Q: What does rev-vdW-DF2 give for N in place of one Rh atom 0.5 Å below the Si-terminated MnP-type RhSi(011) surface (axes b < a < c, N relaxes off the site)?
A: The height of N relative to the top atomic plane of the clean surface is -0.93 angstrom, the off-centre displacement of the nitrogen atom is 1.12 angstrom, the shortest N–Si distance is 1.79 angstrom, the partial charge on N from Bader analysis is -2.04 e and the largest host-lattice atomic displacement u_max is 0.48 angstrom.

Q: What does rev-vdW-DF2 give for N in place of one Ta atom 0.9 Å below the N-terminated ε-TaN(10-11) surface (N relaxes off the site) (remark: metastable, as a structure with a displaced host atom lies over 1 eV lower)?
A: The height of N relative to the top atomic plane of the clean surface is -0.37 angstrom, the off-centre displacement of the nitrogen atom is 1.90 angstrom, the interatomic distance between N and the closest other N is 1.47 angstrom, the partial charge on N from Bader analysis is -0.81 e and the largest host-lattice atomic displacement u_max is 1.17 angstrom.

Task: estimate the rev-vdW-DF2 result for atomic N on the Si-terminated hexagonal MoSi2(10-11) surface (1.4 N atoms/nm², most stable site).
Answer: height of N relative to the top atomic plane of the clean surface 0.44 angstrom, shortest N–Si distance 1.77 angstrom, shortest N–Mo distance 2.11 angstrom and partial charge on N from Bader analysis -1.86 e

Q: What does rev-vdW-DF2 give for the TS geometry for migration of atomic nitrogen into Rh(111) (1.8 N atoms/nm², between its most stable site on the surface and that up to 2.15 Å deep)?
A: The height of N relative to the top atomic plane of the clean surface is -0.05 angstrom, the shortest N–Rh distance is 1.84 angstrom and the partial charge on N from Bader analysis is -0.77 e.

Q: What does rev-vdW-DF2 give for substitutional N at a lattice site 2.2 Å below the stepped Ir(211) surface (N relaxes off the site) (remark: metastable, as the impurity lies over 1 eV lower away from the site)?
A: The height of N relative to the top atomic plane of the clean surface is -3.19 angstrom, the off-centre displacement of the nitrogen atom is 1.00 angstrom, the shortest N–Ir distance is 1.98 angstrom, the partial charge on N from Bader analysis is -0.68 e and the largest host-lattice atomic displacement u_max is 0.16 angstrom.

Q: What does rev-vdW-DF2 give for a single nitrogen atom substituted into the ruthenium lattice 2.1 Å beneath the (0001) face (N relaxes off the site)?
A: The height of N relative to the top atomic plane of the clean surface is -0.85 angstrom, the off-centre displacement of the nitrogen atom is 1.92 angstrom, the shortest N–Ru distance is 1.93 angstrom, the partial charge on N from Bader analysis is -0.94 e and the largest host-lattice atomic displacement u_max is 0.19 angstrom.

Task: estimate the rev-vdW-DF2 result for N absorbed interstitially just under the (100) surface of Cu (1.7 N atoms/nm², most stable site up to 2.15 Å deep).
Answer: height of N relative to the top atomic plane of the clean surface -1.64 angstrom, shortest N–Cu distance 1.92 angstrom and partial charge on N from Bader analysis -1.09 e

Task: estimate the rev-vdW-DF2 result for the transition state of nitrogen in-diffusion at the silicon-terminated ZrSi2(021) surface (axes c < a < b, 1.6 N atoms/nm², between its most stable site up to 2.58 Å deep and that 2.58 to 5.16 Å deep).
Answer: height of N relative to the top atomic plane of the clean surface -3.42 angstrom, shortest N–Si distance 1.76 angstrom, shortest N–Zr distance 2.13 angstrom and partial charge on N from Bader analysis -2.11 e

Q: What does rev-vdW-DF2 give for N in place of one Ni atom in the top plane of the ferromagnetic Ni(111) surface (N relaxes off the site) (remark: metastable, as the impurity lies lower away from the site)?
A: The height of N relative to the top atomic plane of the clean surface is -0.02 angstrom, the off-centre displacement of the nitrogen atom is 1.08 angstrom, the shortest N–Ni distance is 1.76 angstrom, the partial charge on N from Bader analysis is -0.85 e, the change in the slab's magnetic moment is -2.2 μB and the largest host-lattice atomic displacement u_max is 0.45 angstrom.

Task: estimate the rev-vdW-DF2 result for the TS for N penetration into the Ni/Si-terminated NiSi(111) surface (axes b < a < c, the most weakly bound atom of an adsorbed layer of 5.2 N atoms/nm² (4 per cell), with the others left on the surface, between its most stable site up to 2.15 Å deep and that 2.15 to 4.3 Å deep) (remark: the layer reconstructs the surface, and other reconstructions may be lower).
Answer: height of N relative to the top atomic plane of the clean surface -3.24 angstrom, shortest N–Si distance 1.76 angstrom, shortest N–Ni distance 1.91 angstrom, distance from N to its nearest N neighbor in the adlayer 5.25 angstrom and partial charge on N from Bader analysis -1.79 e

Task: estimate the rev-vdW-DF2 result for nitrogen incorporated at one Si lattice site 4.5 Å beneath the IrSi(011) surface (Si-terminated) (axes b < a < c, N relaxes off the site).
Answer: height of N relative to the top atomic plane of the clean surface -4.57 angstrom, off-centre displacement of the nitrogen atom 0.88 angstrom, shortest N–Ir distance 2.01 angstrom, partial charge on N from Bader analysis -0.71 e and largest host-lattice atomic displacement u_max 0.19 angstrom

Q: What does rev-vdW-DF2 give for one nitrogen atom incorporated on the titanium sublattice of TiSi at 0.4 Å below the Si/Ti-terminated (210) face (axes b < c < a, N relaxes off the site)?
A: The height of N relative to the top atomic plane of the clean surface is -1.55 angstrom, the off-centre displacement of the nitrogen atom is 1.64 angstrom, the shortest N–Si distance is 1.92 angstrom, the shortest N–Ti distance is 2.00 angstrom, the partial charge on N from Bader analysis is -1.87 e and the largest host-lattice atomic displacement u_max is 0.37 angstrom.

Q: What does rev-vdW-DF2 give for the transition state for diffusion of N into the Si-terminated tetragonal WSi2(112) surface (1.2 N atoms/nm², between its most stable site up to 2.15 Å deep and that 2.15 to 4.3 Å deep)?
A: The height of N relative to the top atomic plane of the clean surface is -2.98 angstrom, the shortest N–Si distance is 1.81 angstrom, the shortest N–W distance is 1.97 angstrom and the partial charge on N from Bader analysis is -2.01 e.

Q: What does rev-vdW-DF2 give for N in place of one Si atom 5.1 Å below the Si-terminated C49-TiSi2(021) surface (axes a < c < b, N relaxes off the site) (remark: the real surface would probably be partly covered by its own adatoms)?
A: The height of N relative to the top atomic plane of the clean surface is -4.29 angstrom, the off-centre displacement of the nitrogen atom is 1.82 angstrom, the shortest N–Si distance is 1.85 angstrom, the shortest N–Ti distance is 1.95 angstrom, the partial charge on N from Bader analysis is -1.90 e and the largest host-lattice atomic displacement u_max is 0.35 angstrom.

Task: estimate the rev-vdW-DF2 result for N absorbed interstitially just under the (111) surface of Al (2.0 N atoms/nm², most stable site 2.15 to 4.3 Å deep).
Answer: height of N relative to the top atomic plane of the clean surface -2.94 angstrom, shortest N–Al distance 1.88 angstrom and partial charge on N from Bader analysis -2.40 e

Task: estimate the rev-vdW-DF2 result for interstitially dissolved N in the subsurface region of IrAl(110) terminated by Al and Ir (2.0 N atoms/nm², most stable site up to 2.15 Å deep).
Answer: height of N relative to the top atomic plane of the clean surface -0.99 angstrom, shortest N–Al distance 1.87 angstrom, shortest N–Ir distance 2.16 angstrom and partial charge on N from Bader analysis -1.56 e

Q: What does rev-vdW-DF2 give for a single N-for-Al substitution in the terminating Al plane of Al3Ti(110) (N relaxes off the site)?
A: The height of N relative to the top atomic plane of the clean surface is -0.97 angstrom, the off-centre displacement of the nitrogen atom is 1.56 angstrom, the shortest N–Al distance is 1.92 angstrom, the shortest N–Ti distance is 1.96 angstrom, the partial charge on N from Bader analysis is -2.22 e and the largest host-lattice atomic displacement u_max is 0.19 angstrom.

Q: What does rev-vdW-DF2 give for nitrogen incorporated at one Si lattice site 4.6 Å beneath the NiSi2(111) surface (Si-terminated) (N relaxes off the site)?
A: The height of N relative to the top atomic plane of the clean surface is -3.57 angstrom, the off-centre displacement of the nitrogen atom is 1.22 angstrom, the shortest N–Si distance is 1.72 angstrom, the shortest N–Ni distance is 2.04 angstrom, the partial charge on N from Bader analysis is -1.84 e and the largest host-lattice atomic displacement u_max is 0.88 angstrom.

Q: What does rev-vdW-DF2 give for the TS geometry for migration of atomic nitrogen into Mo(111) (1.9 N atoms/nm², between its most stable site up to 2.15 Å deep and that 2.15 to 4.3 Å deep)?
A: The height of N relative to the top atomic plane of the clean surface is -3.74 angstrom, the shortest N–Mo distance is 1.93 angstrom and the partial charge on N from Bader analysis is -1.35 e.

Task: estimate the rev-vdW-DF2 result for one N atom filling a single Nb vacancy 4.1 Å beneath the Si-terminated (10-12) facet of NbSi2 (N relaxes off the site).
Answer: height of N relative to the top atomic plane of the clean surface -2.97 angstrom, off-centre displacement of the nitrogen atom 1.48 angstrom, shortest N–Si distance 1.76 angstrom, partial charge on N from Bader analysis -1.94 e and largest host-lattice atomic displacement u_max 0.27 angstrom

Task: estimate the rev-vdW-DF2 result for N in place of one Ru atom 4.2 Å below the Al/Ru-terminated RuAl(110) surface (N relaxes off the site).
Answer: height of N relative to the top atomic plane of the clean surface -3.11 angstrom, off-centre displacement of the nitrogen atom 2.15 angstrom, shortest N–Al distance 1.83 angstrom, shortest N–Ru distance 2.05 angstrom, partial charge on N from Bader analysis -1.60 e and largest host-lattice atomic displacement u_max 0.42 angstrom

Q: What does rev-vdW-DF2 give for a single N-for-Al substitution in the terminating Al plane of Al3Ta(110) (N relaxes off the site)?
A: The height of N relative to the top atomic plane of the clean surface is -1.10 angstrom, the off-centre displacement of the nitrogen atom is 1.72 angstrom, the shortest N–Al distance is 1.93 angstrom, the shortest N–Ta distance is 2.07 angstrom, the partial charge on N from Bader analysis is -2.32 e and the largest host-lattice atomic displacement u_max is 0.23 angstrom.

Q: What does rev-vdW-DF2 give for a single nitrogen atom substituted into the niobium lattice 2.2 Å beneath the (110) face (N relaxes off the site) (remark: metastable, as a structure with a displaced host atom lies over 1 eV lower)?
A: The height of N relative to the top atomic plane of the clean surface is -1.17 angstrom, the off-centre displacement of the nitrogen atom is 1.62 angstrom, the shortest N–Nb distance is 2.08 angstrom, the partial charge on N from Bader analysis is -1.53 e and the largest host-lattice atomic displacement u_max is 0.50 angstrom.

Q: What does rev-vdW-DF2 give for N_Al in Al3Sc(111) (Al/Sc-terminated, site depth 4.9 Å) (N relaxes off the site)?
A: The height of N relative to the top atomic plane of the clean surface is -3.60 angstrom, the off-centre displacement of the nitrogen atom is 2.25 angstrom, the shortest N–Al distance is 1.95 angstrom, the shortest N–Sc distance is 2.10 angstrom, the partial charge on N from Bader analysis is -2.30 e and the largest host-lattice atomic displacement u_max is 0.19 angstrom.